Within r2SCAN+rVV10, cubic perovskite lithium barium hydride is found to have a density of 3.88 g/cm³, an energy above competing phases of -65 meV/atom and a cohesive energy of 2.82 eV/atom. Measurements on it find a density of 3.756 g/cm³ (perovskite, X-ray powder diffraction).
Within r2SCAN+rVV10, SnCl3F (space group C2221, orthorhombic) is found to have a volume of 28 Å³ per atom.
SnHPO3 (space group R3) was studied in r2SCAN+rVV10, where its density equals 3.47 g/cm³, its energy above competing phases equals 59 meV/atom and its cohesive energy equals 4.59 eV/atom.
Within r2SCAN+rVV10, AgSb2Se3Cl (space group P-1, triclinic) is found to have a net magnetic moment of 0.0 μB per atom.